Relaxed structures from a DFT study of ZrS2 (P-3m1); 1T polytype, in shear on (0001) along [-1100]

They can include metastable forms, forms that only their symmetry keeps from distorting, and reference structures, such as a clean host or a free molecule. Many lattices were held, and may come from another functional.

The crystal (ZrS2), relaxed in r2SCAN+rVV10 with its shear strain held at 1.4% and its other strains free:
{"group": "C2/m", "cell": {"a": 6.37, "b": 3.674, "c": 5.859, "beta": 90.8}, "sites": [["S", "4i", 0.1637, 0.5, 0.7539], ["Zr", "2a", 0, 0, 0]]}

The crystal (ZrS2), relaxed in r2SCAN+rVV10 with its shear strain held at 3.5% and its other strains free:
{"group": "C2/m", "cell": {"a": 6.372, "b": 3.672, "c": 5.876, "beta": 92.0}, "sites": [["S", "4i", 0.1593, 0.5, 0.7545], ["Zr", "2a", 0, 0, 0]]}

The crystal (ZrS2), relaxed in r2SCAN+rVV10 with its shear strain held at 7% and its other strains free:
{"group": "C2/m", "cell": {"a": 6.376, "b": 3.67, "c": 5.932, "beta": 93.96}, "sites": [["S", "4i", 0.152, 0.5, 0.7564], ["Zr", "2a", 0, 0, 0]]}

The crystal (ZrS2), relaxed in r2SCAN+rVV10 with its shear strain held at 10.5% and its other strains free:
{"group": "C2/m", "cell": {"a": 6.377, "b": 3.67, "c": 6.02, "beta": 95.86}, "sites": [["S", "4i", 0.1446, 0.5, 0.7594], ["Zr", "2a", 0, 0, 0]]}

The crystal (ZrS2), relaxed in r2SCAN+rVV10 with its shear strain held at 14% and its other strains free:
{"group": "C2/m", "cell": {"a": 6.377, "b": 3.671, "c": 6.131, "beta": 97.69}, "sites": [["S", "4i", 0.1373, 0.5, 0.7629], ["Zr", "2a", 0, 0, 0]]}

The crystal (ZrS2), relaxed in r2SCAN+rVV10 with its shear strain held at 17.5% and its other strains free:
{"group": "C2/m", "cell": {"a": 6.375, "b": 3.672, "c": 6.249, "beta": 99.44}, "sites": [["S", "4i", 0.1301, 0.5, 0.7663], ["Zr", "2a", 0, 0, 0]]}

The crystal (ZrS2), relaxed in r2SCAN+rVV10 with its shear strain held at 12.25% and its other strains free:
{"group": "C2/m", "cell": {"a": 6.377, "b": 3.67, "c": 6.073, "beta": 96.79}, "sites": [["S", "4i", 0.1409, 0.5, 0.7611], ["Zr", "2a", 0, 0, 0]]}

The crystal (ZrS2), relaxed in rev-vdW-DF2 with its shear strain held at 1.4% and its other strains free:
{"group": "C2/m", "cell": {"a": 6.336, "b": 3.654, "c": 5.823, "beta": 90.8}, "sites": [["S", "4i", 0.1637, 0.5, 0.7494], ["Zr", "2a", 0, 0, 0]]}

The crystal (ZrS2), relaxed in rev-vdW-DF2 with its shear strain held at 3.5% and its other strains free:
{"group": "C2/m", "cell": {"a": 6.338, "b": 3.653, "c": 5.839, "beta": 92.0}, "sites": [["S", "4i", 0.1592, 0.5, 0.7499], ["Zr", "2a", 0, 0, 0]]}

The crystal (ZrS2), relaxed in rev-vdW-DF2 with its shear strain held at 7% and its other strains free:
{"group": "C2/m", "cell": {"a": 6.343, "b": 3.651, "c": 5.894, "beta": 93.96}, "sites": [["S", "4i", 0.1517, 0.5, 0.7519], ["Zr", "2a", 0, 0, 0]]}

The crystal (ZrS2), relaxed in rev-vdW-DF2 with its shear strain held at 10.5% and its other strains free:
{"group": "C2/m", "cell": {"a": 6.345, "b": 3.65, "c": 5.983, "beta": 95.86}, "sites": [["S", "4i", 0.1442, 0.5, 0.755], ["Zr", "2a", 0, 0, 0]]}

The crystal (ZrS2), relaxed in rev-vdW-DF2 with its shear strain held at 14% and its other strains free:
{"group": "C2/m", "cell": {"a": 6.344, "b": 3.652, "c": 6.092, "beta": 97.69}, "sites": [["S", "4i", 0.1368, 0.5, 0.7586], ["Zr", "2a", 0, 0, 0]]}

The crystal (ZrS2), relaxed in rev-vdW-DF2 with its shear strain held at 17.5% and its other strains free:
{"group": "C2/m", "cell": {"a": 6.343, "b": 3.653, "c": 6.206, "beta": 99.45}, "sites": [["S", "4i", 0.1294, 0.5, 0.762], ["Zr", "2a", 0, 0, 0]]}

The crystal (ZrS2), relaxed in rev-vdW-DF2 with its shear strain held at 12.25% and its other strains free:
{"group": "C2/m", "cell": {"a": 6.345, "b": 3.651, "c": 6.036, "beta": 96.79}, "sites": [["S", "4i", 0.1405, 0.5, 0.7568], ["Zr", "2a", 0, 0, 0]]}

The crystal (ZrS2), relaxed in optB88-vdW with its shear strain held at 1.4% and its other strains free:
{"group": "C2/m", "cell": {"a": 6.373, "b": 3.676, "c": 5.864, "beta": 90.8}, "sites": [["S", "4i", 0.1637, 0.5, 0.7516], ["Zr", "2a", 0, 0, 0]]}

The crystal (ZrS2), relaxed in optB88-vdW with its shear strain held at 3.5% and its other strains free:
{"group": "C2/m", "cell": {"a": 6.376, "b": 3.674, "c": 5.88, "beta": 92.0}, "sites": [["S", "4i", 0.1592, 0.5, 0.7522], ["Zr", "2a", 0, 0, 0]]}

The crystal (ZrS2), relaxed in optB88-vdW with its shear strain held at 7% and its other strains free:
{"group": "C2/m", "cell": {"a": 6.379, "b": 3.672, "c": 5.934, "beta": 93.97}, "sites": [["S", "4i", 0.1518, 0.5, 0.754], ["Zr", "2a", 0, 0, 0]]}

The crystal (ZrS2), relaxed in optB88-vdW with its shear strain held at 10.5% and its other strains free:
{"group": "C2/m", "cell": {"a": 6.381, "b": 3.671, "c": 6.017, "beta": 95.87}, "sites": [["S", "4i", 0.1443, 0.5, 0.7568], ["Zr", "2a", 0, 0, 0]]}

The crystal (ZrS2), relaxed in optB88-vdW with its shear strain held at 14% and its other strains free:
{"group": "C2/m", "cell": {"a": 6.38, "b": 3.672, "c": 6.122, "beta": 97.71}, "sites": [["S", "4i", 0.1369, 0.5, 0.7601], ["Zr", "2a", 0, 0, 0]]}

The crystal (ZrS2), relaxed in optB88-vdW with its shear strain held at 17.5% and its other strains free:
{"group": "C2/m", "cell": {"a": 6.378, "b": 3.673, "c": 6.231, "beta": 99.48}, "sites": [["S", "4i", 0.1296, 0.5, 0.7633], ["Zr", "2a", 0, 0, 0]]}

The crystal (ZrS2), relaxed in optB88-vdW with its shear strain held at 12.25% and its other strains free:
{"group": "C2/m", "cell": {"a": 6.381, "b": 3.671, "c": 6.068, "beta": 96.8}, "sites": [["S", "4i", 0.1406, 0.5, 0.7584], ["Zr", "2a", 0, 0, 0]]}
